[r2SCAN0] Ba3Hf2O7 (space group I4/mmm): formation energy per atom = -3.6 eV per atom
[r²SCAN] ordered Sr0.5Ca0.5Cd2 (space group P6/mmm): formation energy per atom = -0.4 eV per atom
[r²SCAN] Li2AgGa2 (space group R-3m): formation energy per atom = -0.2 eV per atom
[r2SCAN+rVV10] Nd5AsTe4 (space group R-3m): formation energy per atom = -1.7 eV per atom